Compound & System & Theory & Density of states N(E) averaged over approximately EF ± 0.2 eV [states/eV per atom] & Spin polarization P close to the Fermi level [%] & Highest spin moment of any atom [μB] \\
\hline
Heusler Co2GeTi(110) slab & 6.1-Å-thick slab & GGA-PBEsol & 0.699 & -2.86 & 0.298 \\